Computed values

[DFT-r2SCAN] URe2 (space group Cmcm): N(E_F) including spin-orbit coupling = 1.36 per eV per atom
[DFT-r2SCAN] Ti2CP (space group P63/mmc): ρλ along the worst axis = 15.8 ×10⁻¹⁶ Ω m²
[DFT-HSE06] tetragonal CaEu2N4U (space group I4/mmm, no. 139): theoretical E_gap = 0.0 eV
[DFT-r2SCAN] BaMg2RhIn (space group P4/mmm): number of 5p electrons per barium atom in filled states = 6.0, centroid of the occupied Ba 5p PDOS (E_F = 0) = -14.20 eV, number of 4d electrons per rhodium atom in filled states = 8.8, centroid of the occupied Rh 4d PDOS (E_F = 0) = -2.36 eV, number of 5s electrons per indium atom in filled states = 1.5, centroid of the occupied In 5s PDOS (E_F = 0) = -5.44 eV
[DFT-r2SCAN] orthorhombic Ca3N3Rh (space group Cmcm, no. 63): Bader partial charge averaged over Ca sites = 1.43 e, Bader partial charge averaged over Rh sites = 0.28 e, Bader partial charge averaged over N sites = -1.53 e
[r2SCAN+U+rVV10] trigonal Br9Mn2Rb3Tl (space group P-3m1, no. 164): thallium 6s density of states at the Fermi energy per eV per thallium atom = 0.82, thallium 6p density of states at the Fermi energy per eV per thallium atom = 0.002, manganese 3d density of states at the Fermi energy per eV per manganese atom = 0.094, bromine 4p density of states at the Fermi energy per eV per bromine atom = 0.12
[r2SCAN+rVV10] trigonal CuTe2Y (space group P3m1, no. 156): K/μ = 2.14, speed of sound (longitudinal) = 3.90 km s⁻¹, transverse wave speed c_T = 2.09 km s⁻¹, mean acoustic wave velocity = 2.34 km s⁻¹, Debye temperature = 230 K, κ_ph,min = 0.49 W/(m·K)
[DFT-r2SCAN] PdV2S4 (space group P-1): minimum palladium–sulfur bond distance d_min = 2.36 Å, minimum vanadium–sulfur bond distance d_min = 2.37 Å